First-principles data

Within r2SCAN, K2Ca3Ge8 in C2/m is found to have a magnetic moment per atom of 0.0 μ_B/atom. BaMgHg2O4 in I4/mcm was studied in r²SCAN+rVV10, where its V/N equals 18 Å³ per atom. Within PBE, Fe7B3 in P63mc is found to have a V/N of 9 Å³ per atom. Within r2SCAN, Zr5Sn3Sb in Cmcm is found to have a calculated density of 7.76 g/cm3, a formation energy ΔEcp relative to the most competing phases of -7 meV/atom, a cohesive energy Ec of 5.24 eV atom⁻¹ and a density of states at the Fermi energy of 0.39 per eV per atom. NaPF6 in Fm-3m was studied in PBE, where its magnetic moment per atom equals 0.0 μ_B/atom. Within r²SCAN+rVV10, Na3AuO in Pm-3m is found to have a magnetic moment per atom of 0.0 μ_B/atom. Tl4PbO3 in P3m1 was studied in HSE06, where its theoretical band gap Eg equals 1.0 eV. KCuFeSe2 in Cccm was studied in r²SCAN+rVV10, where its magnetic moment per atom equals 0.0 μ_B/atom. Within HSE06+D3, NOI in Pnma is found to have a formation energy per atom of 0.3 eV atom⁻¹. Within r²SCAN+rVV10, Ca4SbAsO in Pnma is found to have a formation energy per atom of -1.8 eV atom⁻¹. LaCoO3 in R-3c was studied in r²SCAN+U, where its calculated density equals 7.12 g/cm3 and its formation energy ΔEcp relative to the most competing phases equals -25 meV/atom. Measurements on it find a density of 7280 kg/m³, or 7.28 g/cm³ (298 K, theoretical density from lattice constants). BiF5 in I4/m was studied in r2SCAN, where its energy cost of F2 loss equals 1.20 eV per molecule and its first-step weight loss due to F2 release equals 12.5 %.